First-principles data

crystal & symmetry & case & functional & remark & result \\
\hline
BaZrGeO5 & C2/c & neutral Ba vacancy, 32-atom cell & r2SCAN & - & total spin magnetic moment of the cell 2 μ_B; largest on-site spin moment 0.469 μ_B \\
Rb4CuSi2O7 & P-1, triclinic & S atom occupying an O lattice site (S_O) (site 3 of 4), substituted fraction x = 1/14 & LDA & doubtful: it includes the strain energy of another functional's geometry & substitution energy E_sub 3.35 eV \\
cubic BaFeO3 & Pm-3m, cubic & Ni atom occupying a Fe lattice site (Ni_Fe), substituted fraction x = 1/7 & HSE06 & - & total spin magnetic moment of the cell 24 μ_B \\
ordered Cd0.6Hg0.4S0.8Se0.2 & I-4m2, tetragonal & - & r2SCAN+D3(BJ) & doubtful: it includes the strain energy of another functional's geometry & E_form -0.60 eV per atom \\
ordered GaP0.875As0.125 & P3m1, trigonal & neutral Ga vacancy (V_Ga) (site 2 of 8), 48-atom cell, μ_i = μ_i(pure element) & r2SCAN & doubtful & formation enthalpy 4.82 eV \\
BaMg2Bi2 & I4/mmm, tetragonal & neutral Mg vacancy (V_Mg), 45-atom cell, μ_i = μ_i(pure element) & HSE06 & doubtful: it includes the strain energy of another functional's geometry & formation enthalpy 1.73 eV \\
Mg2PN3 & Cmc21, orthorhombic & Sb atom occupying a Mg lattice site (Sb_Mg), 12.5% Sb doping & vdW-DF2 & - & computed energy gap between occupied and unoccupied states 0.425 eV \\
Ba4Ag3Ga & Pmm2, orthorhombic & - & MS-B86bl & - & mean density of states in a window of roughly ±0.4 eV centred on E_F 0.795 states/eV per atom \\
RhAg2In & P4/mmm, tetragonal & neutral antisite In on the Rh sublattice (In_Rh), 32-atom cell, μ_i = μ_i(pure element) & PBEsol & - & formation enthalpy 1.45 eV \\
AlIn3N4 & Pm-3m & - & HSE06 & - & V/N 11.6 A^3/atom \\
TaWMo3N5 & P3m1, trigonal & neutral Ta vacancy (V_Ta), 40-atom supercell & r2SCAN & - & average outward displacement of the defect's nearest neighbors 0.062 Å; max. displacement of host atoms 0.127 Å \\
Hf4C2SbTe & P-6m2, hexagonal & Si atom occupying a Sb lattice site (Si_Sb), substituted fraction x = 1/4 & HSE06 & - & mean density of states in a window of roughly ±0.4 eV centred on E_F 0.263 states/eV per atom \\
IrIn2BiO8 & Cmmm, orthorhombic & neutral O vacancy (V_O) (next to 1 Bi, 1 In and 1 Ir), 24-atom supercell & r2SCANh & not the ground state; doubtful & computed max. energy gap near E_F 1.010 eV \\
LiMnCl3 & R-3, rhombohedral & - & PBEsol & - & E_form -1.37 eV per atom \\
Ta2WMo2Si3 & C2/c, monoclinic & Ti atom occupying a Ta lattice site (Ti_Ta), substituted fraction x = 1/8 & HSE06 & - & substitution energy E_sub -0.46 eV \\
Sr3HfV2O9 & P-3m1 & Cr substituting for V, 1 in 4 & r2SCAN & - & mean density of states in a window of roughly ±0.4 eV centred on E_F 0.242 states/eV per atom; spin polarisation near the Fermi level 57.44 %; total spin magnetic moment of the cell 4.99 μ_B; largest on-site spin moment 2.342 μ_B \\